Computed values

Calculations on NiSnF6 (space group R-3, #148) (-1% uniaxial deformation along [0001]) with PBEsol yield a largest local spin magnetic moment μ_spin of 1.689 μB, an energy relative to the unstrained structure of 0.232 meV/atom and a uniaxial tensile stress (negative in compression) of -0.563 GPa.
Calculations on ZrW2S2Se4 (space group P-3m1, #164) with optB88-vdW yield an enthalpy of formation of -0.73 eV/atom.